the reaction ScCp2Cl* → Sc(cyclo[CCHCHCHCH])CpCl* + H* on Al/Sc-terminated Al3Sc(111) precovered with 15.3 Al per nm² (2.03 nm² cell) was studied in harmonic transition-state theory on r2SCAN+rVV10//rev-vdW-DF2 (remark: the same calculation in rev-vdW-DF2 missed its lab check on clean surfaces' barriers; the surface itself rearranges; may be too fast, as any rise to the separated fragments isn't counted), where its log10 of the reaction probability per collision from the gas (300 °C) equals -2.4.
loss of CH3 from adsorbed Al(CH3)3, giving Al(CH3)2* and CH3*, on Al-terminated RuAl(100) already carrying 11.2 CO per nm² (simulation cell of 1.07 nm² in the surface plane) was studied in harmonic transition-state theory on RPBE//rev-vdW-DF2 (remark: the surface itself rearranges; the layer rearranges into a higher form than its reference, and a lower one may exist; the path may rise further; only an estimate, as no saddle converged), where its log10 of the reaction probability per collision from the gas (300 °C, if the layer doesn't block it) equals -68.9.